Q: What does DFT-PBEsol give for the (110) surface of B2 ScAg (space group Pm-3m) (7.3 Å film)?
A: The work function is 3.63 eV.

Task: estimate the WC result for a (110)-oriented SnPtCdLi surface (space group F4̄3m, #216) (thickness t = 4.6 Å).
Answer: work function 4.16 eV

Task: estimate the DFT-PBEsol result for a (111)-oriented alpha-tin surface (film thickness: 15.1 Å, termination: H).
Answer: work function 4.50 eV

Task: estimate the DFT-PBEsol result for a (100)-oriented TlAuSe₂ surface (space group I4̄m2, #119) (thickness t = 9.1 Å) (remark: doubtful: the cells may differ in a second way, such as a distortion that only some of them made, so their differences needn't come from the stated change).
Answer: work function 4.62 eV

Task: estimate the DFT-PBE result for the (100) surface of ZrTiSi2 (space group Pmn21) (7.5 Å film).
Answer: work function 3.71 eV

Task: estimate the DFT-PBEsol result for a (112̄0)-oriented FeNi surface (space group P6̄m2, #187) (thickness t = 7.4 Å).
Answer: work function 4.34 eV

Q: What does DFT-r2SCAN give for a sheet of Sn₄ZrHf₃Te₁₆?
A: The work function is 5.31 eV.

Q: What does DFT-PBEsol give for the (100) surface of SrYCoO4 (space group I4mm) (5.5 Å film)?
A: The work function is 3.38 eV.

Q: What does DFT-r2SCAN give for a (001)-oriented MoSi2-type AlAu₂ surface (space group I4/mmm, #139) (thickness t = 8.7 Å)?
A: The work function is 4.71 eV.

Q: What does r2SCAN+rVV10 give for a (110)-oriented ReMoS₂Te₂ surface (space group Imm2, #44) (thickness t = 5.0 Å)?
A: The work function is 4.81 eV.

Q: What does PBE+D2 give for a sheet of cobalt ditelluride (space group P3̄m1, #164) (2-layer)?
A: The work function is 4.81 eV.

Q: What does DFT-PBEsol give for a (101)-oriented alpha-tungsten disilicide surface (thickness t = 14.9 Å)?
A: The work function is 5.09 eV.
Experiment gives WSi2 (I4/mmm) a work function of 4.7 eV (300 K).